Task: estimate the optB88-vdW//rev-vdW-DF2 result for RuCl2(CO)2 adsorbed on N-precovered Ru(0001) with 5.9 N atoms per nm² (1.02 nm² of surface per periodic cell) (remark: the same calculation in rev-vdW-DF2 missed its lab check on clean surfaces).
Answer: formation energy w.r.t. Ru(s) + CH4(g) + H2O(g) + HCl(g) + H2(g) 1.09 eV and ΔE_ads relative to the clean surface (positive = weaker adsorption) 1.52 eV

Task: estimate the HSE06 result for a-InGaZnO (In:Ga:Zn = 1:1:2) with one O atom replaced by Cl (O site, original bond lengths 1.97 Å (Zn) and 2.12, 2.17, 2.30 Å (In), Fermi energy at the CBM, relative to ½Cl2 and ½O2) (remark: a learned potential made the glass; not checked against measurements; one site in one model; includes a lasting rearrangement of the glass).
Answer: formation energy at charge +1 2.08 eV and formation energy at charge -1 2.10 eV